[DFT-PBE] InGa₄As₅ in Imm2, +2% biaxial strain in the (001) plane, other dimensions held: avg. NN distance rNN = 2.538 Å, minimum distance from In to its nearest neighbors = 2.658 Å, longest In–X distance (X = first-shell neighbor) = 2.696 Å
[DFT-PBEsol] Al₄As₃Sb in Amm2 (remark: doubtful): avg. NN distance rNN = 2.487 Å, b-axis length = 8.214 Å, c-axis length = 11.60 Å
[DFT-PBE] Ga₃Te₂Se, 2D sheet, +3% biaxial strain in its plane: avg. NN distance rNN = 2.565 Å, z_max − z_min of the atomic positions = 5.174 Å, minimum distance from Se to its nearest neighbors = 2.500 Å, longest Se–X distance (X = first-shell neighbor) = 2.592 Å
[r²SCAN+D3(BJ)] NbOCl₃ in P4₂/mnm, -3.6% biaxial strain in the (001) plane, other dimensions held: avg. NN distance rNN = 2.181 Å, minimum distance from Cl to its nearest neighbors = 2.268 Å, longest Cl–X distance (X = first-shell neighbor) = 2.547 Å
[DFT-PBEsol] PbSnSe₂ in R-3m, on the lattice of PbSnS2: avg. NN distance rNN = 2.893 Å, average Se-site bond length (6 nearest neighbors) = 2.912 Å
[DFT-PBE] MgPb in R-3m, on the lattice of InPb: avg. NN distance rNN = 3.473 Å, average Mg-site bond length (12 nearest neighbors) = 3.487 Å
[DFT-PBE] CuCo2Ni in Pmm2, +2.25% shear strain between [100] and [001]: avg. NN distance rNN = 2.461 Å, minimum distance from Ni to its nearest neighbors = 2.467 Å, longest Ni–X distance (X = first-shell neighbor) = 2.520 Å
[DFT-PBE] Fe₂Co₂PtNi in Amm2, +2% biaxial strain in the (001) plane, other dimensions held: avg. NN distance rNN = 2.486 Å, minimum distance from Pt to its nearest neighbors = 2.681 Å, longest Pt–X distance (X = first-shell neighbor) = 3.032 Å
[DFT-PBEsol] InBiPBr, sheet, +4% biaxial strain in its plane: avg. NN distance rNN = 2.841 Å, z_max − z_min of the atomic positions = 4.696 Å, minimum distance from P to its nearest neighbors = 2.769 Å, longest P–X distance (X = first-shell neighbor) = 2.930 Å
[rev-vdW-DF2] PdSeS in P2₁/c, +1% biaxial strain in the (001) plane, other dimensions held: avg. NN distance rNN = 2.307 Å, minimum distance from Pd to its nearest neighbors = 2.383 Å, longest Pd–X distance (X = first-shell neighbor) = 2.465 Å
[DFT-PBE] AlTaO₄ in Cmmm, +3.6% shear strain between [100] and [001]: avg. NN distance rNN = 1.941 Å, minimum distance from Ta to its nearest neighbors = 1.986 Å, longest Ta–X distance (X = first-shell neighbor) = 2.001 Å
[DFT-PBEsol] Si2N2O in Cmc21, +3% biaxial strain in the (100) plane, other dimensions held: avg. NN distance rNN = 1.686 Å, minimum distance from O to its nearest neighbors = 1.640 Å, longest O–X distance (X = first-shell neighbor) = 1.640 Å
[DFT-PBEsol] In₄PAsSb₂ in R3m, +2% biaxial strain in the (0001) plane, other dimensions held: avg. NN distance rNN = 2.683 Å, minimum distance from In to its nearest neighbors = 2.566 Å, longest In–X distance (X = first-shell neighbor) = 2.847 Å
[DFT-PBEsol] Li₁₂Mn₄SO₁₁ in Amm2, +3% biaxial strain in the (010) plane, other dimensions held (remark: not the ground state): avg. NN distance rNN = 1.912 Å, minimum distance from S to its nearest neighbors = 2.240 Å, longest S–X distance (X = first-shell neighbor) = 2.253 Å
[DFT-r2SCAN] In₃AlN₄ in Pm, +3% biaxial strain in the (001) plane, other dimensions held: avg. NN distance rNN = 2.059 Å, minimum distance from N to its nearest neighbors = 1.927 Å, longest N–X distance (X = first-shell neighbor) = 2.267 Å
[DFT-PBE] WMoN₂ in P-3m1, +3% shear strain between [0001] and [1-100]: avg. NN distance rNN = 2.162 Å, minimum distance from Mo to its nearest neighbors = 2.161 Å, longest Mo–X distance (X = first-shell neighbor) = 2.210 Å
[DFT-r2SCAN] PtCo3Ge2Si2 in Pm, +2% uniaxial strain along [001], other dimensions held: avg. NN distance rNN = 2.335 Å, minimum distance from Co to its nearest neighbors = 2.249 Å, longest Co–X distance (X = first-shell neighbor) = 2.987 Å
[DFT-PBEsol] Ca₂VN₃ in C2/c, +2.25% biaxial strain in the (001) plane, other dimensions held: avg. NN distance rNN = 2.004 Å, minimum distance from V to its nearest neighbors = 1.746 Å, longest V–X distance (X = first-shell neighbor) = 1.863 Å
[DFT-PBE] YCo4Ni in P-6m2, +6.75% shear strain between [11-20] and [0001]: avg. NN distance rNN = 2.447 Å, minimum distance from Y to its nearest neighbors = 2.821 Å, longest Y–X distance (X = first-shell neighbor) = 3.253 Å
[DFT-PBEsol] Pb₃ZrTi₂O₉ in Pmm2, +1% biaxial strain in the (001) plane, other dimensions held: avg. NN distance rNN = 2.022 Å, minimum distance from Ti to its nearest neighbors = 1.750 Å, longest Ti–X distance (X = first-shell neighbor) = 2.033 Å
[DFT-PBEsol] RuNiGaAl in P4mm, -3% biaxial strain in the (001) plane, other dimensions held: avg. NN distance rNN = 2.474 Å, minimum distance from Ni to its nearest neighbors = 2.459 Å, longest Ni–X distance (X = first-shell neighbor) = 2.897 Å
[DFT-PBE] cubic GaAs, -2.4% biaxial strain in the (001) plane, other dimensions held: avg. NN distance rNN = 2.449 Å, minimum distance from Ga to its nearest neighbors = 2.449 Å, longest Ga–X distance (X = first-shell neighbor) = 2.449 Å
[DFT-PBE] InGa₅AlSb₇ in R3m, +2.4% biaxial strain in the (10-10) plane, other dimensions held: avg. NN distance rNN = 2.740 Å, minimum distance from In to its nearest neighbors = 2.826 Å, longest In–X distance (X = first-shell neighbor) = 2.916 Å
[DFT-PBEsol] hcp Tl: avg. NN distance rNN = 3.378 Å, unit-cell edge length a = 3.491 Å, c-axis length = 5.422 Å, average Tl-site bond length (12 nearest neighbors) = 3.434 Å [experimental value: a = 3.456, c = 5.531 Å (alpha, hcp, 293 K)]
[DFT-PBEsol] ScCu₂AlO₄ in C2/m, +6.75% shear strain between [010] and [100]: avg. NN distance rNN = 1.884 Å, minimum distance from Cu to its nearest neighbors = 1.848 Å, longest Cu–X distance (X = first-shell neighbor) = 1.849 Å
[DFT-PBE] ZrTi5N4O6 in Cm, +1% biaxial strain in the (001) plane, other dimensions held: avg. NN distance rNN = 1.982 Å, minimum distance from Zr to its nearest neighbors = 2.028 Å, longest Zr–X distance (X = first-shell neighbor) = 2.267 Å
[DFT-PBEsol] CeAg₂Ge₂ in I4/mmm, on the lattice of CeNi2Ge2: avg. NN distance rNN = 2.472 Å, average Ag-site bond length (4 nearest neighbors) = 2.424 Å
[DFT-PBE] orthorhombic PdGe, +2.4% shear strain between [100] and [001]: avg. NN distance rNN = 2.523 Å, minimum distance from Pd to its nearest neighbors = 2.500 Å, longest Pd–X distance (X = first-shell neighbor) = 3.055 Å
[rev-vdW-DF2] V₂WMoTe₈ in P3m1, +1% biaxial strain in the (0001) plane, other dimensions held: avg. NN distance rNN = 2.726 Å, minimum distance from W to its nearest neighbors = 2.747 Å, longest W–X distance (X = first-shell neighbor) = 2.749 Å
[DFT-PBEsol] Y₂Ni₂BiSb in R3m, +3% biaxial strain in the (0001) plane, other dimensions held: avg. NN distance rNN = 2.725 Å, minimum distance from Y to its nearest neighbors = 2.695 Å, longest Y–X distance (X = first-shell neighbor) = 3.256 Å
[DFT-PBEsol] TiSi₂O₆ in C222, on the lattice of SnSi2O6: avg. NN distance rNN = 1.661 Å, average Ti-site bond length (4 nearest neighbors) = 1.815 Å
[DFT-PBEsol] Ga4SbAs2P in P-42m, on the lattice of Al4SbAs2P: avg. NN distance rNN = 2.450 Å, average Ga-site bond length (4 nearest neighbors) = 2.488 Å